## rhombohedral YTiBr₆ (R3)
r2SCAN+D3(BJ) results
remark: doubtful: the cell and its end members may not have kept one structure
energy of mixing from YBr3 and TiBr3 in the R-3 structure: 32.04 meV/atom